Crystal & Space group & Theory & Remark & Formation energy per atom [eV/atom] & measured \\
\hline
NaNbO$_3$ & No. 221 & WC & doubtful: it includes the strain energy of another functional's geometry & -2.52 & NaNbO3 (Pbcm): formation enthalpy = -1315.9 kJ/mol (298 K) \\
Cs$_2$SnCl$_6$ & No. 225 & LDA & - & -1.76 & - \\
YScAl2N4 & P2/m & r²SCAN & doubtful: it includes the strain energy of another functional's geometry & -1.59 & - \\
ZrMoS$_4$ & No. 156 & GGA-PBE & doubtful: it includes the strain energy of another functional's geometry & -1.02 & - \\